First-principles data

GGA-PBEsol run on TaNbMo5P7 (tantalum niobium molybdenum phosphide) (P3m1, no. 156), substitutional As impurity at the P site (site 2 of 7), substituted fraction x = 1/21 finished: electronic density of states near the Fermi level (within about 0.4 eV) = 0.424 states/eV per atom